According to PBE+D3(BJ), monoclinic hafnium titanium iodide (HfTiI₈) [P2, no. 3] (uniaxial strain ∥ [100]: +1%) has a longest Ti–X distance (X = first-shell neighbor) of 2.950 Å and a mean transverse strain ε_trans of -0.217 %.
According to GGA-PBE, orthorhombic hafnium tungsten titanium oxide (HfW₂TiO₈) [Cmm2, no. 35] has a longest Ti–X distance (X = first-shell neighbor) of 2.143 Å.
At the GGA-PBEsol level, orthorhombic titanium niobium silicide (TiNbSi₄) [Amm2, no. 38] (uniaxial strain ∥ [001]: +1.5%) shows a longest Ti–X distance (X = first-shell neighbor) of 2.798 Å and a mean transverse strain ε_trans of -0.296 %.
At the GGA-PBEsol level, orthorhombic Ti-Ta-Al compound TiTaAl₆ [Cmmm, no. 65] (under biaxial strain of -2% in the (001) plane) shows a longest Ti–X distance (X = first-shell neighbor) of 2.822 Å and a strain along the (001) plane normal of 0.524 %.
At the GGA-PBE level, orthorhombic titanium vanadium silicide (TiVSi₄) [F222, no. 22] (at p = 3 GPa) shows a longest Ti–X distance (X = first-shell neighbor) of 2.732 Å and a volumetric change of -1.856 %.
According to GGA-PBE, monoclinic Ti-Ta-Ga-Al compound Ti₄TaGa₄Al [C2/m, no. 12] (uniaxial strain ∥ [001]: -2%) has a longest Ti–X distance (X = first-shell neighbor) of 2.874 Å and a mean transverse strain ε_trans of 0.636 %.
At the r²SCAN level, trigonal Pb₃HfZrTiO₉ [P3m1, no. 156] (under biaxial strain of +1% in the (0001) plane) (remark: doubtful) shows a longest Ti–X distance (X = first-shell neighbor) of 2.090 Å.
At the GGA-PBE level, orthorhombic Ti-Ta compound TiTa [Cmmm, no. 65] (under biaxial strain of -1% in the (010) plane) shows a longest Ti–X distance (X = first-shell neighbor) of 2.855 Å and a strain along the (010) plane normal of 1.113 %.
According to GGA-PBEsol, monoclinic calcium titanium manganese oxide (Ca₂Ti₂MnO₈) [C2/m, no. 12] (under biaxial strain of +1% in the (001) plane) has a longest Ti–X distance (X = first-shell neighbor) of 2.094 Å and a strain along the (001) plane normal of -0.989 %.
At the r²SCAN level, orthorhombic titanium iridium niobium oxide (TiIr₂NbO₈) [Cmmm, no. 65] (at p = 4 GPa) shows a longest Ti–X distance (X = first-shell neighbor) of 1.988 Å and a volumetric change of -1.456 %.
According to r²SCAN, monoclinic thorium titanium oxide (ThTi₂O₆) [C2/c, no. 15] (uniaxial strain ∥ [010]: +0.5%) has a longest Ti–X distance (X = first-shell neighbor) of 2.024 Å and a mean transverse strain ε_trans of -0.170 %.
At the GGA-PBE level, WTi3Si4 [Pmm2] (-3% uniaxial strain along [001]) shows a longest Ti–X distance (X = first-shell neighbor) of 3.058 Å and a mean transverse strain ε_trans of 1.062 %.
At the GGA-PBEsol level, orthorhombic titanium vanadium silicide (TiVSi₂) [Immm, no. 71] (uniaxial strain ∥ [001]: +3%) shows a longest Ti–X distance (X = first-shell neighbor) of 2.816 Å and a mean transverse strain ε_trans of -1.354 %.
At the r²SCAN level, monoclinic zirconium titanium niobium nitride (Zr₂Ti₂NbN₅) [C2/m, no. 12] (under biaxial strain of -2% in the (001) plane) shows a longest Ti–X distance (X = first-shell neighbor) of 2.200 Å and a strain along the (001) plane normal of 1.423 %.
According to GGA-PBE, orthorhombic titanium tin sulfide (TiSnS₄) [Imma, no. 74] (uniaxial strain ∥ [100]: +2%) has a longest Ti–X distance (X = first-shell neighbor) of 2.489 Å and a mean transverse strain ε_trans of -0.446 %.
At the GGA-PBE level, TiWRu3Ni3 [Pmm2] shows a longest Ti–X distance (X = first-shell neighbor) of 2.711 Å.
At the r²SCAN level, monoclinic hafnium titanium nitride (Hf₃Ti₅N₈) [P2/m, no. 10] (under biaxial strain of +3% in the (001) plane) shows a longest Ti–X distance (X = first-shell neighbor) of 2.271 Å and a strain along the (001) plane normal of -2.013 %.
According to GGA-PBE, orthorhombic iron titanium oxide (Fe₂TiO₅) [Cmc2₁, no. 36] (uniaxial strain ∥ [100]: -3%) has a longest Ti–X distance (X = first-shell neighbor) of 2.135 Å and a mean transverse strain ε_trans of 1.366 %.
According to GGA-PBEsol, orthorhombic Ti-Ta-W-Co compound TiTaW₂Co₁₂ [Amm2, no. 38] has a longest Ti–X distance (X = first-shell neighbor) of 2.526 Å.
At the r²SCAN level, HfTiO4 [Pmmm] (-1% biaxial strain in the (001) plane) shows a longest Ti–X distance (X = first-shell neighbor) of 2.048 Å and a strain along the (001) plane normal of 0.382 %.
At the GGA-PBE level, Ti2MoVSi4 [Pmm2] shows a longest Ti–X distance (X = first-shell neighbor) of 2.938 Å.
According to GGA-PBE, monoclinic titanium niobium tantalum carbide (TiNb₂TaC₄) [P2/m, no. 10] (under biaxial strain of +1.2% in the (100) plane) has a longest Ti–X distance (X = first-shell neighbor) of 2.219 Å and a strain along the (100) plane normal of -0.800 %.
According to GGA-PBE, TiMoSi2 [Pmc21] (+2.25% biaxial strain in the (100) plane) has a longest Ti–X distance (X = first-shell neighbor) of 2.691 Å and a strain along the (100) plane normal of -3.097 %.
At the GGA-PBEsol level, HfTiGe2 [Pmma] (-3.6% uniaxial strain along [001]) shows a longest Ti–X distance (X = first-shell neighbor) of 2.990 Å and a mean transverse strain ε_trans of 0.998 %.
At the GGA-PBEsol level, Ti2GeSi3 [P2/c] (+2% biaxial strain in the (001) plane) shows a longest Ti–X distance (X = first-shell neighbor) of 3.284 Å and a strain along the (001) plane normal of -0.506 %.
At the r²SCAN level, orthorhombic Ti-Ta-Nb-Ru compound TiTaNbRu₃ [Amm2, no. 38] (under biaxial strain of -2.4% in the (010) plane) shows a longest Ti–X distance (X = first-shell neighbor) of 2.716 Å and a strain along the (010) plane normal of 2.578 %.
According to GGA-PBE, monoclinic TiSi₂O₆ [C2, no. 5] (under biaxial strain of +0.75% in the (001) plane) has a longest Ti–X distance (X = first-shell neighbor) of 1.817 Å and a strain along the (001) plane normal of -0.255 %.
According to r²SCAN, Zr2TiPtSi4 [Pm] (-3% biaxial strain in the (001) plane) has a longest Ti–X distance (X = first-shell neighbor) of 3.188 Å and a strain along the (001) plane normal of 4.006 %.
According to GGA-PBEsol, orthorhombic zirconium titanium germanide (ZrTiGe₂) [Pmma, no. 51] (under biaxial strain of -1% in the (001) plane) has a longest Ti–X distance (X = first-shell neighbor) of 3.138 Å and a strain along the (001) plane normal of 1.147 %.
At the GGA-PBEsol level, monoclinic hafnium titanium nitride (Hf₂TiN₃) [C2/m, no. 12] (uniaxial strain ∥ [001]: -2%) shows a longest Ti–X distance (X = first-shell neighbor) of 2.280 Å and a mean transverse strain ε_trans of 0.534 %.
At the GGA-PBEsol level, TiTa2NbC4 [Cm] (+1.5% biaxial strain in the (010) plane) shows a longest Ti–X distance (X = first-shell neighbor) of 2.225 Å and a strain along the (010) plane normal of -0.818 %.
At the GGA-PBE level, TiO₂-II shows a longest Ti–X distance (X = first-shell neighbor) of 2.124 Å.